compound	space group	theory	average electron effective mass [mₑ]
CaLa2RuO6	P21/c	r2SCAN	10.00
Gd3AmZr4O14	R-3m	r2SCAN	12.00
Na2LaYTe4	P2/m	r²SCAN+rVV10	0.54
CuNpCl5	C2/c	r²SCAN+rVV10	7.80
K4BaNp3O12	Im-3m	r2SCAN	3.20
BiTiTaO6	P-31c	r2SCAN	1.20
C12H11N3O3	P-1	r²SCAN+rVV10	7.00
SrAg2SnSeS3	P1	r²SCAN+rVV10	0.29
KTl3Co2Cl8	P-3m1	r²SCAN+U+rVV10	22.00
LaMoO4F	C2/m	r2SCAN	1.70
CsTl2TmCl6	R3	r²SCAN+rVV10	1.00
RbSeO2Cl	P21/m	r2SCAN	0.65